First-principles data

cubic AgIn$_3$ (Pm$\bar{3}$m, #221)
functional: r2SCAN
lattice parameter a: 6.721 Å

trigonal Y$_2$CI$_2$ (P$\bar{3}$m1, #164), 2D sheet, 1-layer
functional: r2SCAN+D3(BJ)
theoretical band-gap energy: 0.9 eV

tetragonal Co$_2$WSi$_2$ (I4/mmm, #139), (100) facet, t$_{film}$ = 3.5 Å
functional: PBEsol+SOC
density of states N(E) averaged over approximately E$_F$ ± 0.2 eV: 0.958 states/eV per atom
maximum site-projected spin moment: 0.880 μB
maximum absolute m$_{orb}$ over all atomic sites: 0.078 μB

cubic Mg$_6$Bi$_2$N (Fm$\bar{3}$m, #225), (111) facet, t$_{film}$ = 5.2 Å
functional: mTASK
density of states N(E) averaged over approximately E$_F$ ± 0.2 eV: 0.352 states/eV per atom

tetragonal TaRu$_2$RhAl$_2$ (P4mm, #99), neutral Rh antisite on the Ru site (site 2 of 4), 48-atom cell, chemical potentials of the pure elements
functional: r2SCAN
E$_f$: -0.3 eV

HfCoAl$_2$, (001) slab, around 13 Å in thickness, indices relative to the ordered structure's axes, outermost Al exchanged for In
functional: PBEsol
mean nearest-neighbour distance: 2.496 Å
thickness excluding van der Waals radii: 12.89 Å
first-neighbor distance from a substitutional site to the film's host atoms: 2.622 Å

monoclinic Ca$_3$Pt$_6$B$_2$Si (C2/m, #12), neutral Ca vacancy (16-fold site), cell size N$_{atoms}$ = 36
functional: PBEsol
density of states N(E) averaged over approximately E$_F$ ± 0.4 eV: 0.327 states/eV per atom

Nb8Ru (I4/mmm), (101) surface, 9.2 Å film
functional: PBEsol
work function: 3.8 eV